- magnesium zinc hafnium fluoride MgZn7Hf8F48 in R-3: PBE0 net spin moment 0.00 μB/atom
- Rb3BiSe3 in P213: r2SCAN+rVV10 net spin moment 0.00 μB/atom
- vanadium germanide V5Ge in P42/mmc: revTPSS net spin moment 0.00 μB/atom
- cobalt zirconium oxide CoZr7O16 in P1: r2SCAN meta-GGA net spin moment 0.04 μB/atom
- cesium silver selenide CsAgSe4 in P212121: r2SCAN+rVV10 net spin moment 0.00 μB/atom
- NbP in I41md: r2SCAN+rVV10 net spin moment 0.00 μB/atom
- Zr2RhAu3 intermetallic in P4mm: r2SCAN meta-GGA net spin moment 0.00 μB/atom
- Ag2 Ba1 Cu1 O8 V2 in P-1: r2SCAN meta-GGA net spin moment 0.00 μB/atom
- CeCuZnP2 in P3m1: r2SCAN meta-GGA (remark: the magnetic order is undecided) net spin moment 0.00 μB/atom
- TiZn in Fd-3m: r2SCAN meta-GGA net spin moment 0.56 μB/atom
- InSnTe2 in R-3m: r2SCAN+rVV10 net spin moment 0.00 μB/atom
- zirconium cobalt germanide Zr3Co4Ge4 in Immm: r2SCAN meta-GGA (remark: the magnetic order is undecided) net spin moment 0.00 μB/atom
- yttrium vanadium oxide Y3VO6 in Cmc21: r2SCAN meta-GGA (remark: the magnetic order is undecided) net spin moment 0.20 μB/atom
- radium silver sulfide RaAg2S2 in I41/amd: r2SCAN meta-GGA net spin moment 0.00 μB/atom
- In3Mo15Se19 in P21/m: r2SCAN meta-GGA net spin moment 0.00 μB/atom
- KMgBi intermetallic in P4/nmm: r2SCAN meta-GGA net spin moment 0.00 μB/atom